GaN (gallium nitride), mercury incorporated on the gallium sublattice (HgGa), in the q = -1 charge state | GGA-PBEsol (remark: from a small supercell, whose images affect the defect strongly) | d(Hg–N) for the 4 closest N atoms: 2.21 Å | Hg–N bond-stretching stiffness for each of the 4 N atoms closest to Hg: 6.2 eV/Å²